DFT results

| crystal | space group | method | remark | result |
|---|---|---|---|---|
| MgZnS2 | P3m1 | DFT-LDA | - | electron band mass 0.19 mₑ |
| iridium mercury sulfide (IrHgS₄) | P2/m, #10 | HSE | doubtful: it includes the strain energy of another functional's geometry | formation energy per atom -0.20 eV per atom |